Simulation summary

formula; system; method; remark; result
the reaction cyclo[C(CHCH2)CH(O)CHCHCH]* + O* → cyclo[C(CHCH)CH(O)CHCHCH]* + OH* on Rh(100); -; harmonic transition-state theory on rev-vdW-DF2; this method missed its lab check on barriers; "log10 of the forward rate constant in s⁻¹ at 200 °C, per site at unit coverages 0.1; log10 of the forward rate constant in s⁻¹ at 300 °C, per site at unit coverages 2.2; log10 of the forward rate constant in s⁻¹ at 400 °C, per site at unit coverages 3.7; log10 kb (s⁻¹ per site, unit coverages) at 300 °C 2.4"
the reaction Ir(C2H4)2(acac)* → Ir(CH3C(O)CC(CH3)O)(C2H4)2* + H* on Ir(111) precovered with 5.6 CO per nm²; 1.61 nm² cell, acac: acetylacetonate; harmonic transition-state theory on optB88-vdW//rev-vdW-DF2; "the same calculation in rev-vdW-DF2 missed its lab check on clean surfaces' barriers; the barrier may be too high, as the path starts above the reactants' lowest state; may be too fast, as any rise to the separated fragments isn't counted"; "base-10 logarithm of the forward reaction rate constant in s⁻¹ at 200 °C 1.8; base-10 logarithm of the forward reaction rate constant in s⁻¹ at 300 °C 3.7; base-10 logarithm of the forward reaction rate constant in s⁻¹ at 400 °C 5.0; log₁₀ of the reaction probability per gas-surface collision at 300 °C, without blocking by the layer -2.2"
the reaction CH3CH2I* → CH2CH2I* + H* on Ru(0001) precovered with 2.5 acac per nm²; 1.59 nm² cell, acac: acetylacetonate; harmonic transition-state theory on r2SCAN+rVV10//rev-vdW-DF2; "the same calculation in rev-vdW-DF2 missed its lab check on clean surfaces' barriers; the barrier may be too high, as the path starts above the reactants' lowest state"; "base-10 logarithm of the forward reaction rate constant in s⁻¹ at 200 °C -10.0; base-10 logarithm of the forward reaction rate constant in s⁻¹ at 300 °C -6.1; base-10 logarithm of the forward reaction rate constant in s⁻¹ at 400 °C -3.4; log₁₀ of the reaction probability per gas-surface collision at 300 °C, without blocking by the layer -8.1"
reaction MoHCp(CO)3* → MoH(CO)3* + (Cp)* on Mo(110) precovered with 9.1 CO per nm²; 1.75 nm² cell; harmonic transition-state theory on optB88-vdW//rev-vdW-DF2; "the same calculation in rev-vdW-DF2 missed its lab check on clean surfaces' barriers; only an estimate, as no saddle converged; may be too fast, as any rise to the separated fragments isn't counted"; "base-10 logarithm of the forward reaction rate constant in s⁻¹ at 200 °C -37.5; base-10 logarithm of the forward reaction rate constant in s⁻¹ at 300 °C -28.1; base-10 logarithm of the forward reaction rate constant in s⁻¹ at 400 °C -21.5; log₁₀ of the reaction probability per gas-surface collision at 300 °C, without blocking by the layer -14.5"